Simulation summary

amorphous InGaZnO4 of low density (4.75 g/cm³), Ga atom (bonded to 5 O at 1.86 to 2.17 Å), defect-free, quenched sample 7 | r2SCAN with semicore states (remark: such values missed their lab check; a learned potential made the glass) | ⁷¹Ga NMR quadrupolar coupling parameter C_Q 15.6 MHz